Compound; Symmetry; Case; Theory; Remark; Result; lab value
Ag7Ni3; C2/m; -; MACE-MPA-0 (machine-learned potential); without LO-TO splitting; highest optical phonon frequency at Γ 178 cm^-1; -
tetragonal La₅CoSn; P4/mmm; biaxially strained by -2.4% in the (001) plane; DFT (LDA); -; V/N 26.5 Å^3/atom; -
Na2Zn2GeSn; P-6m2; -; DFT-PBEsol; -; V/N 20.7 Å^3/atom; -
HfZr2Pt4As4; I-42m; -; HSEsol; -; theoretical Eg (direct) 0.855 eV; -
rhombohedral Y₆WO₁₂; R3̄; +2% strain along [0001], no Poisson relaxation; DFT-HSE06; -; theoretical energy band gap 4.69 eV; -
HfZr7C4P; R3m; -; DFT-PBEsol; without LO-TO splitting; highest optical phonon frequency at Γ 598 cm^-1; -
hexagonal Co₁₂Cu₃Pd; P6̄m2; -; DFT (LDA); -; net magnetic moment μ 1.14 Bohr magnetons per atom; -
hexagonal LuAu₂; P6/mmm; +2.4% uniaxial strain parallel to [0001]; r2SCAN+D4; doubtful; strain energy 4.246 meV/atom; -
tetragonal GeSe₂ (germanium diselenide); P4₁2₁2; -; DFT-HSE06; -; "theoretical Eg (direct) 2.468 eV; median photon energy of the optical transitions 5.506 eV"; GeSe2 (P21/c): band gap = 2.5 eV (crystalline)
tetragonal Cr₁₃CoIr₂; P4/mmm; -; DFT-r2SCAN; doubtful; net magnetic moment μ 0.57 Bohr magnetons per atom; -
orthorhombic RuPt₂AgAl₄; Pmmm; -; MACE-MPA-0 (machine-learned potential); without LO-TO splitting; highest optical phonon frequency at Γ 331 cm^-1; -
beta-tungsten diphosphide; -; [100], [001] shear strain component = +1.2%; DFT-r2SCAN; -; "electronic density of states near the Fermi level (within about 0.2 eV) 0.167 states/eV per atom; strain energy 1.097 meV/atom; shear stress component 1.974 GPa"; -